| Crystal | Space group | System | Method | Remark | Result |
|---|---|---|---|---|---|
| amorphous HfO₂ with a surface fluorine density of 6.7 nm⁻² | - | F atom (bonded to Hf of the surface) of reacted ClF3 (split into ClF2 (on Hf) and F (on Hf)), coverage 0.84 per nm² | HSE06 ΔSCF on r²SCAN+rVV10 geometries | not checked against measurements; one small patch, and a learned potential made the glass; the surface is metastable, as it has a lower form; other products may be lower | F 1s BE shift from the 3-atom average of F bonded to Cl in gas-phase ClF₃ -3.47 eV |
| cubic O₃Y₂ | Ia3̄, #206 | complex formed by a hydrogen interstitial defect and calcium substituting for yttrium, charge 0, C1 symmetry, local vibrational mode: the 3rd highest of 3, a bend or wag of H across its bond to O | HSE06 at r²SCAN's lattice | - | ν_harm 780 cm-1 |
| second transition state in the aqueous cleavage of the Ge-Ge bond of Ge(GeH₃)(OH)₂-GeH₃ (a cluster model of germanium) by HF₂⁻ | - | no further explicit waters, etchant at 1 mol/L, associative path; at this point: Ge-Ge breaks | B3LYP-D4/C-PCM | the vibrations don't confirm a saddle | internuclear distance of the scissile Ge–Ge bond to the leaving group 3.746 angstrom; imaginary frequency (absolute value) 25 cm-1 |
| reaction Al(N(CH3)2)3* → Al(N(CH3)2)2* + N(CH3)2* on Al-terminated RuAl(100) precovered with 1.9 (EtCp) per nm² | - | 1.61 nm² cell | RPBE//rev-vdW-DF2 | the layer rearranges into a higher form than its reference, and a lower one may exist; the layer has a lower arrangement that the search missed; the search may have missed a lower arrangement of the layer; the reactant is unbound in this method, so this means little | Ea from the adsorbed reactant 0.67 eV |
| amorphous Ga-Zn oxide (Ga:Zn = 1:5) | - | 18 non-hydroxyl O atoms (those within 4 Å of the defect) at an O vacancy holding two H (charge +2; as one H on metal and a hydroxyl; the missing O was bonded to 4 Zn; nearest metals Zn at 1.9 Å, Zn at 2.0 Å, Zn at 2.4 Å, Zn at 2.7 Å and Zn at 3.5 Å) | r2SCAN | not checked against measurements; a learned potential made the glass; without the cell's charged background, about 0.2 eV higher per unit of positive charge | mean initial-state ΔEB(O 1s) relative to the same atoms with no defect 0.22 eV |
| NiSi | Pnma, #62 | unsupported (010) film with a thickness of 3 nm, made, 18 atomic layers, with 3.5 H atoms/nm² adsorbed in an ordered layer on the top face | r2SCAN | - | relaxed interlayer spacing d_1,2 (layers numbered from the top) 1.529 angstrom; relaxed interlayer spacing d_2,3 (layers numbered from the top) 1.658 angstrom; relaxed interlayer spacing d_3,4 (layers numbered from the top) 1.669 angstrom |
| elementary step MoF₆* → MoF₅* + F* on tetragonal MoSi₂(112) (Si termination) with CH₃ pre-adsorbed at 6.5 per nm² | - | 1.24 nm² cell | harmonic transition-state theory on optB88-vdW//rev-vdW-DF2 | the same calculation in rev-vdW-DF2 missed its lab check on clean surfaces' barriers; the layer has a lower arrangement that the search missed; the saddle has no imaginary mode on a rigid slab; the surface itself rearranges; the layer rearranges into a higher form than its reference, and a lower one may exist; may include a further rebuilding of the surface; any barrier to entering the layer is left out; the saddle is mainly another motion than the bond's breaking; may be too fast, as any rise to the separated fragments isn't counted | decadic logarithm of the reactive sticking coefficient at 300 °C in the absence of blocking by the layer 0.0 |
| Si2N2O | Cmc21 | vanadium (V, which isn't a vacancy) on Si's site, charge 0, spin 1/2, about C1 symmetry, nucleus: N with 2 Si at 1.71 to 1.72 Å and 1 V at 1.84 Å, 1.84 Å from the atom with the most spin | DD-PBE0 on HSE06 geometries | the sign means little, as η is near 1 | quadrupolar coupling constant CQ for nitrogen-14 0.71 MHz |